Simulation summary

tetragonal TaNb2Mo13 (P4/mmm)
functional: HSE06
energy of mixing from Nb3Mo13 and Ta3Mo13 in the Pm-3m structure: -0.106 meV/atom